MnNiO₃ (R3c); Boltzmann equation in r²SCAN+U (remark: without scattering by spins); ratio of κph along the most conductive direction to that along the least conductive (300 K, Boltzmann equation, r²SCAN+U) 1.09; κ_lat along the lowest-conductivity axis (T = 300 K, BTE, r²SCAN+U) 26.04 W m-1 K-1; average κ_lat (r2SCAN+U, 300 K) 26.8 W m-1 K-1
Cu₂O₅Sr₃ (Immm); Boltzmann equation in r²SCAN+U (remark: without scattering by spins); ratio of κph along the most conductive direction to that along the least conductive (300 K, Boltzmann equation, r²SCAN+U) 1.51; κ_lat along the lowest-conductivity axis (T = 300 K, BTE, r²SCAN+U) 6.19 W m-1 K-1; average κ_lat (r2SCAN+U, 300 K) 7.40 W m-1 K-1
GeMnO₆Sn (P3̄1c); Boltzmann equation in r²SCAN+U (remark: without scattering by spins); ratio of κph along the most conductive direction to that along the least conductive (300 K, Boltzmann equation, r²SCAN+U) 1.04; κ_lat along the lowest-conductivity axis (T = 300 K, BTE, r²SCAN+U) 28.58 W m-1 K-1; average κ_lat (r2SCAN+U, 300 K) 29.4 W m-1 K-1
Ni₄O₉Ta₂ (P3̄c1); Boltzmann equation in r²SCAN+U (remark: without scattering by spins); ratio of κph along the most conductive direction to that along the least conductive (300 K, Boltzmann equation, r²SCAN+U) 1.01; κ_lat along the lowest-conductivity axis (T = 300 K, BTE, r²SCAN+U) 8.11 W m-1 K-1; average lattice thermal conductivity at 300 K from the Boltzmann transport equation with r2SCAN+U 8.17 W m-1 K-1
BiNiO4 (I41md); Boltzmann equation in r²SCAN+U (remark: without scattering by spins); ratio of κph along the most conductive direction to that along the least conductive (300 K, Boltzmann equation, r²SCAN+U) 1.56; κ_lat along the lowest-conductivity axis (T = 300 K, BTE, r²SCAN+U) 6.53 W m-1 K-1; average lattice thermal conductivity at 300 K from the Boltzmann transport equation with r2SCAN+U 7.74 W m-1 K-1; orientationally averaged lattice contribution to the thermal conductivity for a crystallite size of 50 nm at 300 K (DFT+U, r2SCAN functional) 4.3 W m-1 K-1
MgO₂V (I4₁/amd); Boltzmann equation in r²SCAN+U (remark: without scattering by spins); ratio of κph along the most conductive direction to that along the least conductive (300 K, Boltzmann equation, r²SCAN+U) 1.04; κ_lat along the lowest-conductivity axis (T = 300 K, BTE, r²SCAN+U) 32.64 W m-1 K-1; average κ_lat (r2SCAN+U, 300 K) 33.4 W m-1 K-1
CoFe3(PO4)4 (Pm); Boltzmann equation in r²SCAN+U (remark: without scattering by spins); ratio of κph along the most conductive direction to that along the least conductive (300 K, Boltzmann equation, r²SCAN+U) 1.02; κ_lat along the lowest-conductivity axis (T = 300 K, BTE, r²SCAN+U) 6.77 W m-1 K-1; average lattice thermal conductivity at 300 K from the Boltzmann transport equation with r2SCAN+U 6.84 W m-1 K-1
CaF₅Fe (P2₁/c); Boltzmann equation in r²SCAN+U (remark: without scattering by spins); ratio of κph along the most conductive direction to that along the least conductive (300 K, Boltzmann equation, r²SCAN+U) 1.18; κ_lat along the lowest-conductivity axis (T = 300 K, BTE, r²SCAN+U) 1.62 W m-1 K-1; average κ_lat (r2SCAN+U, 300 K) 1.80 W m-1 K-1